Computed values

We ran G0W0 from r2SCAN on rhombohedral Na2Sr3O4 (space group R-3m) and found that its theoretical E_g^G₀W₀ is 5.57 eV.

We ran r2SCAN+rVV10 on tetragonal BaSrBe4N4 (space group I4/mcm) and found that its ρ is 4.17 g/cm3, its signed distance to the hull of all other phases (positive above) is 12 meV per atom and its cohesion energy is 5.10 eV per atom.